Crystal & Symmetry & Theory & Mean Au-site bond distance (CN = 6) [Å] \\
\hline
NaAuO$_{2}$ & C2/m, #12 & DFT (r2SCAN) & 2.354 \\
InAuP$_{2}$O$_{6}$ & C2, #5 & PBE+D3(BJ) & 2.610 \\